DFT results

Calculations on an O atom (bonded to 4 In; 3.28 Å from the defect) at an O vacancy holding one H (charge +1; as H on metal; the missing O was bonded to 4 In; nearest metals In at 2.1 Å, In at 2.3 Å, In at 2.5 Å, In at 2.6 Å and Ga at 3.3 Å) in amorphous mixed oxide of indium, gallium and zinc in the atomic proportions 4:1:1 with HSE06 on r²SCAN geometries (remark: such values missed their lab check; a learned potential made the glass) yield a C_Q(¹⁷O) of 3.23 MHz. Calculations on the product complex of the gas-phase ligand exchange Cu(acac)2 + SiH2I2 → Cu(acac)I + SiH2IOC(CH3)(CHC(CH3)(O)) (doublet; acac: acetylacetonate) with ωB97X-D3(BJ) yield a Si-O internuclear distance for the bond formed in going from reactants to products of 1.72 Å and a Si-O Mayer bond order (bond formed by the reaction) of 1.60. With rev-vdW-DF2, we obtain for CH₃NCH₂ adsorbate on D0₂₃-type ZrAl₃(110), Al termination a closest C(ads)–Al(surf) contact of 2.00 Å, a closest N(ads)–Al(surf) contact of 1.91 Å, a closest N(ads)–Zr(surf) contact of 2.56 Å, a maximum C-H bond length within the adsorbate of 1.11 Å and a maximum C-N bond length within the adsorbate of 1.49 Å. With TASK, we obtain for V_O + H near the interface of m-HfO₂(001) on amorphous SiO₂ (at a depth of 0.5 Å in monoclinic HfO₂ from interface 2) (remark: one site in one model; shallow levels aren't counted; the passivant doesn't stay bonded at the defect; includes a wider rearrangement of the stack; its depth differs with its charge) a most stable charge state for EF at the valence band maximum of monoclinic HfO₂ of 3 e and a stable charge with the Fermi level at the CBM of monoclinic HfO₂ of -1 e. Calculations on H in an interstitial position adjacent to a Si-site vacancy in alpha-quartz silica (net spin moment: 0 μB for charge -1, 1 μB for charge -2) with HSE06 (remark: a lower electronic state was found; one charge is never the lowest (negative U); one vibration describes it poorly; such values missed their lab check) yield a mean number of phonons emitted (Huang–Rhys factor) on relaxing in charge state -1 from the charge -2 geometry of 60, an effective vibrational energy ħΩ of the charge -1 state along the -1/-2 configuration coordinate of 48 meV and an effective vibrational energy ħΩ of the charge -2 state along the -1/-2 configuration coordinate of 30 meV. Calculations on a free-standing (101) film of 8 cation layers cut from non-polar orthorhombic (Pbcn) Hf0.5Zr0.5O2 (indexed on a 4.9 × 5.7 × 5.2 Å cell, Hf and Zr in alternate planes, with 2 H2O taken up on each face per 41 Å² cell) with one-shot HSE06 on r²SCAN+rVV10 orbitals and geometries (remark: not checked against measurements; it may have no barrier to the lower form; sensitive to the arrangement of H; only metastable; the k-mesh can miss a band edge) yield an IE (higher-E_vac face) of 7.77 eV, an ionization energy (IE) on the side with the lower vacuum energy of 7.64 eV, an electron affinity (EA) at the higher-vacuum-level face of 1.44 eV, an electron affinity (E_vac − EC), lower-E_vac surface of 1.31 eV and a calculated energy band gap (counting any surface states) of 6.33 eV. With r2SCAN, we obtain for substitutional Co on Ni sites at the NiAl(110)/3C-SiC(111) interface (Si-terminated SiC) (substituting for Ni 0.4 Å from the interface plane, one solute atom per 1.16 nm², matched at 10:14 surface cells, rotated by 10.9°, SiC strained by 1.4% and -0.6%) (remark: not checked against measurements; an idealized interface, with no sites tried inside the SiC) a solute segregation energy, referenced to a substitutional site in bulk NiAl (negative values favour segregation) of -0.20 eV. Calculations on a Mn-for-Al substitution in zinc-blende aluminum phosphide (F4̄3m, No. 216) with DD-RSH-CAM (remark: this method missed its lab check) yield a most positive stable charge state of 1 e and a lowest thermodynamically stable charge state of -1 e.